Computed values

When a neutral N self-interstitial in AlN (48-atom cell, N-rich) is calculated with MACE-MPA-0+D3(BJ) (machine-learned potential), the E_form is 3.7 eV.
We ran PBE on BaCd3O4 (space group Pm-3m) and found that its enthalpy of formation is -1.2 eV/atom.
We ran PBE0@PBE on the (010) YF3 surface (space group Pnma) (6.9 Å film) and found that its calculated energy gap is 10.1 eV.
We ran PBE0@PBE on a film, in (11-20) orientation, of ordered In0.5Ga0.5N (about 8 Å thick (on the ordered crystal's own axes), with Sb for the outermost In) and found that its CBM depth below vacuum is 3.1 eV.
When a two-dimensional crystal of ordered GeSb2Se0.5Te3.5 (space group Cm) (1 layer) is calculated with HSE06@PBE, the calculated energy gap is 0.6 eV.
When a neutral Se vacancy in ordered MnS0.5Se0.5 (space group R-3m) (28-atom cell) is calculated with PBEsol, the total magnetization of the cell is 0.016 Bohr magnetons and the largest single-site spin moment (m_max) is 3.879 Bohr magnetons.
When a two-dimensional crystal of MoSSe (space group P3m1) (2 layers) is calculated with r2SCAN+D3(BJ), the CBM depth below vacuum is 4.6 eV.
We ran PBEsol on a sheet of Ga4Se3S (remark: doubtful) and found that its CBM depth below vacuum is 3.9 eV.
When LiZnN (space group F-43m) is calculated with PBE, the a-axis lattice constant is 4.926 Å, the volumetric mass density is 4.797 g/cm³, the average nearest-neighbor distance ⟨d_NN⟩ is 2.133 Å and the minimum interatomic distance is 2.133 Å. Experiment gives LiZnN (F-43m) a = 4.877 Å (C1_b, ordered) and a density of 4.61 g/cm³ (antifluorite type).
We ran r2SCAN on the (111) surface of NiAg3 (space group Pm-3m) (11.3 Å film) (remark: doubtful) and found that its DOS within ~0.2 eV of E_F is 0.466 states/eV per atom.
We ran PBEsol+D3(BJ) on a neutral Te vacancy in ordered GaTe0.25Se0.5S0.25 (space group P3m1) (32-atom cell) and found that its calculated widest band gap in the vicinity of the Fermi level is 0.350 eV and its calculated electronic gap between occupied and empty levels is 0.350 eV.
When the (11-20) SrTiNi2Sb2 surface (space group R3m) (4.3 Å film) is calculated with LDA, the CBM depth below vacuum is 3.1 eV.